First-principles data

compound	system	theory	remark	ΔE_B(Zn 2p3/2) relative to the substrate line [eV]
bare wurtzite ZnO(10-10) surface	surface Zn atom (bonded to 3 O, and to O of the adsorbate; level with the adsorbate-free surface's top heavy atom; Zn-O 1.90 to 1.99 Å, Zn-adsorbate O 1.98 Å) beside reacted HCOOH (split into CHO2 (on Zn) and H (on O)), θ = 0.75 nm⁻²	HSE06 ΔSCF on r²SCAN+rVV10 geometries	other products may be lower	0.02